## Rb2Ca2SbBi [P4mm, tetragonal], +1.5% [100] uniaxial strain
DFT (r2SCAN) results
remark: without LO-TO splitting
highest zone-center phonon frequency: 193 cm-1

## Sr2HfS4 [I4/mmm, tetragonal], in the unit cell of Ba2HfS4
DFT (PBEsol) results
remark: without LO-TO splitting
highest zone-center phonon frequency: 377 cm-1

## rutile VO2 [P4_2/mnm, tetragonal], external pressure of 2.5 GPa
hybrid DFT (HSE06) results
remark: without LO-TO splitting
highest zone-center phonon frequency: 830 cm-1
measured: VO2 (low-temperature phase, P21/c) at ambient pressure: highest zone-centre phonon = 710 cm⁻¹ (infrared-active, E perpendicular to a_m, infrared spectroscopy)

## full-Heusler ScCo2Sn
HISS results
remark: doubtful; without LO-TO splitting
highest zone-center phonon frequency: 266 cm-1

## ordered Hg0.5Cd0.5S0.5Te0.5 [P3m1, trigonal]
DFT (PBEsol) results
remark: without LO-TO splitting
highest zone-center phonon frequency: 241 cm-1

## Zr3VC2N2 [P-6m2, hexagonal]
DFT (PBEsol) results
remark: without LO-TO splitting
highest zone-center phonon frequency: 650 cm-1

## Au3GaAlSb5 [R3m, rhombohedral]
PET-OMAD-S (machine-learned potential) results
remark: without LO-TO splitting
highest zone-center phonon frequency: 308 cm-1

## SrPd2As2 [I4/mmm, tetragonal]
PET-OMat-S (machine-learned potential) results
remark: without LO-TO splitting
highest zone-center phonon frequency: 196 cm-1